Crystal	Space group	System	Functional	Result
V8CrW	C2/m	-	DFT-r2SCAN	ρ 8.037 g/cc; mean distance to the closest neighbouring atom 2.544 angstrom; a 12.27 angstrom; unit-cell edge length b 4.214 angstrom; lattice parameter c 5.194 angstrom; conventional-cell β 98.06 °
TiSn3S4Te4	C2	-0.75% biaxial strain in the (100) plane	OFR2	electronic DOS in a window of about ±0.4 eV centered on the Fermi energy 0.389 states/eV per atom
In2Ga5P7	R3m	-	AM05	hole effective mass m$_{h}$* harmonically averaged over directions 0.269 mₑ
ThTlCuSe$_{3}$	Cmcm	-	MACE-MPA-0 (machine-learned potential)	formation enthalpy -1.1 eV/atom